First-principles data

| Crystal | Symmetry | System | Theory | Remark | Result |
|---|---|---|---|---|---|
| MgAgCl<sub>3</sub> | R-3 | - | LDA | - | bulk modulus 52 GPa |
| TaVIr<sub>2</sub>O<sub>8</sub> | Immm | -0.5% biaxial strain in the (001) plane | N12 | - | density of states within about 0.4 eV of the Fermi level 0.486 states/eV per atom; largest spin moment on one atom 0.000 μB; energy relative to the unstrained cell 1.335 meV/atom; mean in-plane stress, positive in tension -3.574 GPa |
| Ga3Al2N2Sb3 | R3m | - | PBEsol | - | density of states within about 0.2 eV of the Fermi level 0.295 states/eV per atom |
| BaIn<sub>2</sub>O<sub>4</sub> | P2<sub>1</sub>/m | - | r2SCAN | - | hole mass (harmonic mean over directions) 1.477 m_e |
| Ba<sub>2</sub>AgP | R3m | - | r2SCAN | doubtful | hole mass (harmonic mean over directions) 1.082 m_e |
| scandium niobate | F-43m | on the lattice of AlNbO4 | PBEsol | - | static permittivity 6 |
| In2NP | P3m1 | +1.5% biaxial strain in the (0001) plane | LDA | - | computed band gap 0.0 eV |
| tungsten monohydride | P6<sub>3</sub>/mmc | -4.5% biaxial strain in the (0001) plane, other dimensions held | r2SCAN | without LO-TO splitting | top optical phonon 1216 cm-1 |